Simulation summary

r2SCAN+rVV10 run on ordered Hf0.25Ti0.75N (Cmmm, orthorhombic) finished: bulk elastic modulus = 290 GPa
r2SCANh run on Cu3SbSe4 (Pmn2_1, orthorhombic) finished: calculated electronic band gap = 0.00 eV; vs measured: Cu3SbSe4 (tetragonal diamond-like): band gap = 0.3 eV (approximate value)